{"formula": "scandium indium oxide Sc2In4O9", "sg": "P-3c1", "case": "fluorine atom occupying an oxygen lattice site, 12g position, fractional coordinates 0.04, 0.36, 0.92, growth environment where the defect forms most readily", "xc": "r2SCAN with HSE06 band edges", "energy of defect formation with the Fermi level at the gap centre [eV]": -0.67}
{"formula": "indium aluminum antimonide InAl3Sb4", "sg": "P-43m", "case": "antimony-on-aluminum antisite, under the most favorable growth conditions for the defect", "xc": "r2SCAN+rVV10 with HSE06 band edges", "energy of defect formation with the Fermi level at the gap centre [eV]": 1.52}
{"formula": "CdAl4As4Se", "sg": "R3m", "case": "nitrogen atom occupying a selenium lattice site, under the most favorable growth conditions for the defect", "xc": "r2SCAN with HSE06 band edges", "energy of defect formation with the Fermi level at the gap centre [eV]": 2.32}
{"formula": "GeSb4S7", "sg": "P2_1/m", "case": "germanium-on-antimony antisite, Wyck. 2e, frac. coords 0.85 0.25 0.45, defect's lowest-energy growth limit", "xc": "r2SCAN+rVV10 with HSE06 band edges", "remark": "further charges may be stable", "energy of defect formation with the Fermi level at the gap centre [eV]": 0.36}